Computed values

According to SevenNet-l3i5 (machine-learned potential), lanthanum gold oxide (LaAuO3) (Pm-3m) has an incompressibility of 213 GPa.
At the GGA-PBEsol level, rubidium zinc hydride (Rb2ZnH4) (I4/mmm) shows an incompressibility of 20 GPa.
At the SevenNet-l3i5 (machine-learned potential) level, intermetallic TaRu2Co (Pmm2) shows an incompressibility of 249 GPa.
According to PET-OMAD-S (machine-learned potential), Au2HgSiSeTe3 (P1) has an incompressibility of 22 GPa.
At the PET-OMAD-S+D3(BJ) (machine-learned potential) level, sodium yttrium chloride (Na3YCl6) (R-3) shows an incompressibility of 24 GPa.
At the PET-MAD-S 1.6 (machine-learned potential) level, CaPt2AlSi (P4/nmm) shows an incompressibility of 109 GPa.
According to r2SCAN+rVV10, TiPt2S2Se4 (P3m1) (at 0.5 GPa) has an incompressibility of 48 GPa.
At the r2SCAN+D3(BJ) level, C2N2S3 (Pnma) shows an incompressibility of 12 GPa.